Calculated properties

Compound; Space group; System; Method; Remark; Result
bilayer of H-WSeTe (Se-W-Te from the bottom) in AbA CaC stacking; -; anion positions in capital letters, lowest atomic plane first; HSE06 on r²SCAN+rVV10 geometries; not checked against measurements; "VBM at K relative to the vacuum level above -4.169 eV; layer 1 character of the valence-band maximum (bottom layer = 1) 99 %; layer 2 character of the valence-band maximum (bottom layer = 1) 1 %; vacuum-aligned CBM at K (top-side vacuum reference) -3.104 eV; fraction of the CBM state localized on layer 1 from the bottom 0.00 %; fraction of the CBM state localized on layer 2 from the bottom 100 %"
tin on the Al sublattice at the Σ3 (111)[11̄0] symmetric tilt grain boundary in NiAl with the CsCl structure; -; 1.76 at/nm² of solute; LAK + Landauer transport; "the same calculation in r2SCAN missed its lab check on pure metals' clean boundaries; may not be converged"; "segregation-induced change in GB specific resistance 0.002 fΩ m²; RA product 0.720 fΩ m²; R̄ 43.7 %; ballistic Landauer conductance per unit area 0.6073 ×10¹⁵ S/m²"
B1 magnesia; -; Ti–Sc defect pair (Ti_Mg–Sc_Mg), charge +1, spin 1, about C2v symmetry, nucleus: O with 5 Mg at 2.08 to 2.12 Å and 1 Ti at 2.16 Å, 2.16 Å from the atom with the most spin, mean of 2 alike; r²SCAN on HSE06 geometries; in a test radical the isotropic part was over 25% off the all-electron value; "¹⁷O isotropic hyperfine coupling constant -1.38 MHz; A_dip(¹⁷O) (A∥ = A_iso + 2A_dip) -1.09 MHz"
(100) surface of Si₀.₅Ge₀.₅ in the 2×1 reconstruction with one Cl at each end of every dimer; -; "etch step (*Si)SiCl3 + *Ge-Cl → *Si-*Ge + SiCl4(g), where the two that stay were already bonded before the step (SiCl4 leaving, with a neighbour's Cl; once the site has reacted with 2 HCl), on the Si atom starting with three Si–Cl bonds (2.04, 2.04, 2.04 Å) and one Si–Si bond (2.38 Å), rupture of the 2.38 Å bond, 1.22 nm² per cell"; RPBE//r²SCAN+rVV10; "r2SCAN+rVV10 missed its lab check on desorption; includes the strain of a crowded layer; may include the relief of strain in an etched pit; one random arrangement of the alloy"; "reaction energy for infinitely separated products -1.30 eV; desorption energy E_des of the volatile product -0.75 eV"
hydrogen interstitial (H_i) in a-Ga-Sn-Zn-O with Ga:Sn:Zn = 1:2:4; -; in charge state -1, bonded as H–O(Zn)2 with O–Zn distances 2.04, 2.08 Å, next O 1.71 Å from H; r2SCAN meta-GGA; "a learned potential made the glass; this method's wavenumbers just missed their lab check"; "harmonic O–H bond-stretching wavenumber 3351 1/cm; interatomic distance of the O–H bond 0.983 Å; net atomic charge of H from Bader analysis 0.59 e"
amorphous phase of In-Ga-Zn-O with 3:2:1 cation stoichiometry; -; "O atom (bonded to 4 In and 1 Zn; 3.05 Å from the defect) at an O vacancy holding one H (charge -1; as H on metal; the missing O was bonded to 2 In, 1 Ga and 1 Zn; nearest metals Zn at 1.8 Å, Ga at 2.0 Å, In at 2.2 Å, In at 2.6 Å and In at 3.3 Å)"; LAK on r²SCAN geometries; "such values missed their lab check; a learned potential made the glass; it may ionize in a larger cell; metals trap two of the electrons, and in HSE06 such forms are almost never as stable as charge +1; includes a lasting rearrangement of the glass"; C_Q (e²qQ/h) of ¹⁷O -2.07 MHz
interstitial H in non-crystalline In-Mg oxide of metal ratio In:Mg = 5:1; -; 145-atom model no. 6, EF = E_CBM, chemical potential from ½H₂; HISS; "a learned potential made the glass; not checked against measurements"; "formation energy of the energetically most favourable site, charge +1 -1.32 eV; formation energy at the most stable site in charge state -1 (hydride only at charge -1) 0.86 eV"
gaseous ClO3; -; name: chlorine trioxide; binary-encounter-Bethe (BEB) theory on G0W0 levels//ωB97X-D3(BJ); not checked against measurements; "electron-impact total ionization cross section (TICS) at 15 eV 0.245 Å²; electron-impact total ionization cross section (TICS) at 20 eV 1.30 Å²; electron-impact total ionization cross section (TICS) at 30 eV 3.44 Å²; electron-impact total ionization cross section (TICS) at 50 eV 5.70 Å²; electron-impact total ionization cross section (TICS) at 70 eV 6.57 Å²; electron-impact total ionization cross section (TICS) at 100 eV 6.86 Å²"
bilayer of BiTeCl (Cl-Bi-Te from the bottom) on BiTeCl (Te-Bi-Cl from the bottom) in AbC BcA stacking; -; anion positions in capital letters, lowest atomic plane first; optB86b-vdW; "not checked against measurements; sensitive to the choice of valence shells"; "E − E(AbC AbC) -5.41 meV per unit cell; vdW gap d_vdW (atomic plane to atomic plane) 2.678 Å"
wurtzite aluminium nitride; -; Y–Si defect pair (Y_Al–Si_Al), C1-symmetric defect with net charge +1; r2SCAN meta-GGA; -; "mean Si–N distance (defect Si to 4 N neighbours) 1.767 Å; total magnetic moment (spin contribution) 0 μ_B"
gaseous Ru(CO)2(tBu-dad)⁻; -; doublet, anion of: dicarbonyl(1,4-di-tert-butyl-1,4-diazabutadiene)ruthenium; ωB97X-D3(BJ); -; zero-point energy 8.364 eV
near-interface C_Si defect in SiO₂/4H-SiC(11̄00); -; a-SiO₂ side, 0.3 Å from interface 1, local coordination 1 C + 3 O; TASK; "one site in one model; includes a wider rearrangement of the stack; involves a charge that breaks a bond of the interface's own; the same calculation in HSE06 missed its lab check"; 0/-2 trap level above the valence band edge of 4H-SiC 2.64 eV
O vacancy with added 2 F near the interface of SiO2 on Si(001) (model 2); -; in the amorphous SiO₂, 1.4 Å away from interface 1; HSE06 hybrid DFT; "one site in one model; not checked against measurements"; "Eb relative to 2 free F atoms (positive if bound), at fixed charge q = 0 10.03 eV; Eb(2 F), free-atom reference, positive if bound, EF at EV(Si) 10.03 eV; E_bind (positive = bound) referenced to 2 F atoms in vacuum, EF = (E_VBM + E_CBM)/2 of Si 10.03 eV; dissociation energy into 2 free F atoms, Fermi level at the CBM of Si 10.03 eV"
(101) surface of α-cristobalite SiO₂ with 4.9 Q³ silanols/nm²; -; "band of the Si-O stretch of OH bonded to Si (mixed with the bend of OH bonded to Si; motion of the slab's own bonds; 5 modes per cell) at the reacting site after the step Hf-O-H* + AlMe3 → Hf-O-AlMe2* + CH4 (earlier: HfCl4 binds at O-H and loses Cl as HCl, then H2O replaces the grafted group's Cl with OH, releasing HCl (three times)), simulation cell of 1.6 nm²"; rev-vdW-DF2; "not checked against measurements; the product may have lower forms"; IIR per cell (E ⊥ surface) 170 km/mol
gaseous Rh(CO)(thf); -; name: carbonyl(tetrahydrofuran)rhodium; ωB97M-V//ωB97X-D3(BJ); not checked against measurements; adiabatic electron affinity EA_ad 0.57 eV
cubic diamond (carbon); -; C self-interstitial, charge -2, Cs symmetry, local vibrational mode: the 3rd highest of 3 found about its light atoms; r2SCAN meta-GGA; the structure may be metastable in r2SCAN; Δω_harm (¹²C→¹³C at defect C) -22.2 1/cm
bare β-Ga2O3(010); -; Si atom (bonded to 2 N and 2 C) of intact adsorbed SiMe2(NMe2)2, coverage 0.73 per nm²; PBEsol ΔSCF on r²SCAN+rVV10 geometries; "not checked against measurements; the surface is metastable, as it has a lower form; at best metastable, as a reacted form is lower"; change in Si 2p3/2 binding energy from that of Si bonded to 2 N and 2 C in bis(dimethylamino)dimethylsilane (BDMADMS) vapour 2.07 eV
Pca2₁ Hf₀.₅Zr₀.₅O₂ with 6.25% Ca on cation sites, compensated by vacancies on 3.12% of O sites; -; (111) epitaxial film, biaxial strain of 0%, alloy modelled by one Hf₁₅Zr₁₅Ca₂O₆₂ SQS, spatially uniform switching where the spacer layers turn polar and the polar layers turn into spacers; HSE06 on r²SCAN+rVV10 geometries; not checked against measurements; ferroelectric switching barrier 53.5 meV per formula unit
C substituting for O, with H added, near the a-Al₂O₃/a-In₃GaZn₂O₈ interface; -; in the amorphous In₃GaZn₂O₈, 5.3 Å away from interface 1; HISS; "one site in one model; shallow levels aren't counted; the passivant doesn't stay bonded at the defect; includes a wider rearrangement of the stack; its depth differs with its charge"; "thermodynamically stable charge state with EF at the valence band maximum of amorphous In₃GaZn₂O₈ 7 e; stable charge q with the Fermi energy at the amorphous In₃GaZn₂O₈ conduction-band edge 5 e"
Si(111) surface with each topmost Si atom capped by one OH; -; "O atom (in Cl2MoO2; bonded to Mo, and to 2 Si of the surface) of reacted MoO2Cl2 (split into Cl2MoO (on O) and O (on Si)), at a coverage of 0.87/nm²"; r²SCAN on r²SCAN+rVV10 geometries; "an idealized termination; other products may be lower"; "Bader charge on O in the ground state -1.63 e; Q_Bader of O (final state, incl. core-hole charge) -1.00 e; adsorbate Bader electron gain in the core-hole state (overstates charge transfer) 0.24"
two-atom system of uncharged Os and Tl in free space; -; lowest-energy state found, separate α and β spatial orbitals; scalar-relativistic r²SCAN; -; "expectation value of the total spin-squared operator S² at r = 1.6 Å 0.83; expectation value of the total spin-squared operator S² at r = 1.8 Å 1.26; expectation value of the total spin-squared operator S² at r = 2 Å 3.80; expectation value of the total spin-squared operator S² at r = 2.2 Å 3.79; expectation value of the total spin-squared operator S² at r = 2.4 Å 3.80"
excess oxygen atom in a-Cu₅₀Zr₅₀; -; in one cell, at the highest saddle of the easiest endless path, with nearby atoms Zr 2.04, Zr 2.05, Zr 2.06, Cu 2.07 Å away, without zero-point energy; RPBE on rescaled r²SCAN geometries; "not checked against measurements; for H in metallic glasses such barriers are mostly above the measured ones; a learned potential made the glass"; "Ea,perm (per atom, vs. triplet O₂ gas) -3.27 eV; energy barrier to diffusion E_diff 1.68 eV"
amorphous phase of In-Ga-Zn-O with 3:1:1 cation stoichiometry; -; O atom (bonded to 3 In and 1 Zn at 1.87 to 2.27 Å), defect-free, melt-quenched sample 7; r2SCAN meta-GGA; "such values missed their lab check; a learned potential made the glass"; "C_Q (e²qQ/h) of ¹⁷O 2.69 MHz; asymmetry parameter of the nuclear quadrupole interaction 0.87"
In-Ga-O in the amorphous phase (In:Ga at. ratio 1:1); -; "In atom (bonded to 5 O; 3.62 Å from the defect) at interstitial H (charge +1; as a hydroxyl; nearest metals Ga at 2.5 Å, In at 2.6 Å, Ga at 2.6 Å, Ga at 2.7 Å and In at 2.8 Å)"; r2SCAN meta-GGA; "such values missed their lab check, which had only other elements; a learned potential made the glass; includes a lasting rearrangement of the glass"; "C_Q(¹¹⁵In) 174 MHz; asymmetry parameter of the nuclear quadrupole interaction 0.59"
second transition state in the aqueous cleavage of the Si-C bond of Si(OSiH3)(OH)2-CH3 (a cluster model of a low-k organosilicate) by F⁻ with NH4⁺; -; "3 further explicit waters, etchant at 1 mol/L, its parts already together, associative path; at this point: Si-C breaks and H transfer"; ωB97M-V/SMD//B3LYP-D4; -; "Wiberg bond index of the Si–C bond to the leaving group 0.24; IAO-derived charge of the silicon center 1.91 e; net atomic charge of the leaving C from IAO population analysis -0.99 e"
monoclinic hafnium dioxide; -; Lu–F defect pair (Lu_Hf–F_O), most stable configuration of each charge state; HSEsol; "the supercell may bias an open shell's anisotropy; not checked against measurements"; "minimum principal component of the elastic dipole tensor, charge state +1, Fermi level at the valence band maximum (positive for expansion) 2.0 eV; P2 (principal elastic dipole components ordered P1 ≤ P2 ≤ P3, positive = expansive), q = +1, EF = E_VBM 6.4 eV; highest principal component of the elastic dipole tensor, P_max (charge state +1, Fermi level at the valence band maximum, positive for expansion of the host) 7.1 eV"
short-circuited Mo(110)/Pca2_1-Hf₀.₅Zr₀.₅O₂(001)/Mo(110) heterostructure; -; 8 cation planes thick, ordered alloy, bcc Mo strained to fit the film, abrupt single-domain model, polarization counted from cubic fluorite, with Ta in place of the metal of the electrode's first plane at its top interface, polarized away from the top interface, planes counted from the interface that the polarization points away from; r²SCAN+rVV10; not checked against measurements; "DOS(EF) of cation plane 7 0.0077 per eV per cation; DOS(EF) of cation plane 8 0.14 per eV per cation"
V₂AlC (vanadium aluminium carbide); P6₃/mmc, No. 194; Ge interstitial; PBEsol on r²SCAN geometries; not checked against measurements; Ge defect formation energy (reference: elemental bulk Ge) 3.37 eV
4H-SiC (space group P6₃mc) in which Ti replaces 2.78% of the Si atoms (1.3×10²¹ cm⁻³); -; ordered neutral k-site dopants, 4 C neighbors, undoped-host lattice (r2SCAN), site sym. 3m, w/o SOC; TASK on r²SCAN geometries; "not checked against measurements; another form is close in energy, and other methods may prefer it"; "mean energy Ed − Ev of the Ti-derived d level within the conduction band 3.47 eV; lower edge of the resonant Ti d level in the CB with respect to the VBM 2.85 eV; Ti d-level top in the CB (relative to VBM) 5.60 eV; occupancy of the Ti d level in the conduction band 0.0 %; projection of the conduction-band Ti d level onto the Ti atom 60 %"
Ti-doped Ge (Fd-3m, 3.12 at.% substitutional Ti, 1.4×10²¹ cm⁻³); -; neutral dopants in a periodic supercell, undoped r2SCAN lattice parameters, without SOC, CBM taken at L; LAK on r²SCAN geometries; not checked against measurements; "doping-induced valence band edge shift (aligned at the host cores) -0.277 eV; Bloch character retained by the valence band edge 79 %; proportion of the VBM wavefunction residing on Ti 16 %; ΔE_CBM (doped minus undoped, host cores aligned) 0.090 eV; retained spectral weight at the conduction band minimum (CBM) 74 %; percentage contribution of titanium to the conduction band minimum (CBM) 3.5 %"
clean (110) surface of molybdenum; -; "band of the in-plane vibration of H bonded to three Mo (mixed with the up-and-down vibration of H bonded to three Mo; 2 modes per cell) at the reacting site after the step Me* → CH2* + H* (earlier: Me is adsorbed alone), simulation cell of 1.1 nm²"; rev-vdW-DF2; "not checked against measurements; the product may have lower forms"; IIR per cell (E ⊥ surface) 0.4 km/mol
Ga–N bond cleavage in Ga(NH₂)₂(NH₃)-NHGa(NH₂)₂(NH₃) (a cluster model of GaN) by H₃PO₄ in aqueous solution; -; 3 additional explicit water molecules, 1 M etchant, pathway in which the metal first binds the incoming group; LC-ωPBE-D3(BJ)/SMD//B3LYP-D4; "this method missed its lab check; the metal has fewer neighbors than in many solids, so may react far more easily than its film; the metal may hold too few waters; ωB97M-V's barriers on metals are below measured ones; forms with a further bridge, which can be much lower, were left out"; "Gibbs free energy barrier at 25 °C (largest rise from the reactants or any preceding minimum) 41.6 kJ/mol; common logarithm of the transition-state theory (TST) rate per bond per second in 1 molar etchant at 25 °C 5.5"